DFT results

Formula, Symmetry, Method, Bulk modulus K [GPa]
orthorhombic V3TiC4, "Cmmm, no. 65", MACE-MPA-0 (machine-learned potential), 326
cubic TaCu3, "Pm-3m, no. 221", SevenNet-0 (machine-learned potential), 177
RhNiP, F-43m, SOGGA, 238
orthorhombic Ir2Rh, "Immm, no. 71", DFT (PBEsol), 360
monoclinic SrGaTaO5, "C2/c, no. 15", SevenNet-l3i5 (machine-learned potential), 109
tetragonal K3NaS2, "P-4m2, no. 115", DFT (PBEsol), 22
orthorhombic Pt2IrZn, "Cmmm, no. 65", PET-OMat-S (machine-learned potential), 230
rhombohedral ZnSnSbBi, "R3m, no. 160", DFT (LDA), 46
rhombohedral In2Ga2AlN5, "R3m, no. 160", DFT (PBEsol), 163
LaCuAs, P63/mmc, hybrid DFT (HSE06), 89
Ba3CaSi8, R32, HISS, 63
monoclinic CaMg3H4As4, "P2, no. 3", MACE-MPA-0 (machine-learned potential), 32